First-principles data

Task: estimate the r2SCAN-D4/SMD//B3LYP-D4 result for aqueous Si–N bond cleavage by HF at a SiH-NH corner site of the Si$_4$(NH)$_6$ cage model of silicon nitride (other corners H-terminated) (1 M etchant, 3 more waters treated explicitly, associative channel) (remark: this method missed its lab check).
Answer: reactant-complex free energy at 25 °C, referenced to the free reactants 5.5 kJ/mol, free energy of the Si–F bond-forming transition state TS1 relative to the isolated reactants at 25 °C 18.3 kJ/mol, ΔG$_{IM}$ relative to the sum of the isolated reactants (adduct intermediate, T = 25 °C) -53.3 kJ/mol and G(product complex) − G(separated reactants) at 25 °C -123.6 kJ/mol

Task: estimate the r2SCAN on HSE06 geometries result for the point defect As$_\text{Zn}$ in wurtzite ZnO (space group P6$_3$mc, #186) (charge +2, spin 1/2, about C3v symmetry, nucleus: O with 1 As at 1.79 Å and 3 Zn at 2.16 Å, 1.79 Å from the atom with the most spin) (remark: this charge is never the stable one).
Answer: quadrupolar coupling constant χ of oxygen-17 -6.29 MHz and site spin magnetisation (Voronoi-cell integration) 0.057 electrons

Q: What does ωB97X-D3(BJ) give for gaseous SnMe(NH2)2⁺ (singlet, cation of: diamido(methyl)tin)?
A: The Hirshfeld charge on Sn is 0.90 e, the Hirshfeld charge on the CH₃ ligand is 0.10 e and the stockholder (Hirshfeld) charge on each amido group is 0.00 e.

Q: What does RPBE give for Fe on Al's site in Al (space group Fm-3m) (remark: the same calculation in PBEsol missed its lab check)?
A: The defect relaxation volume is -11.6 Å3, the dE_f/dε for biaxial strain in the (111) plane, tension positive is 59 meV/% and the ∂E$_{form}$/∂ε for [100] uniaxial loading with free lateral relaxation, tensile strain positive is 16 meV/%.